formula & symmetry & functional & lattice energy U$_{L}$ [kJ/mol] \\
\hline
Sb$_{3}$O$_{2}$ClF$_{4}$ & P$\bar{1}$ & r2SCAN+rVV10 & 337.0 \\